| Formula | Symmetry | Method | Remark | Highest Γ-point phonon frequency [cm⁻¹] |
|---|---|---|---|---|
| MgTi2C | R-3m, no. 166 | PET-MAD-S 1.6 (machine-learned potential) | without LO-TO splitting | 633 |
| PtPd2Ge4 | R-3m, no. 166 | DFT (PBEsol) | without LO-TO splitting | 219 |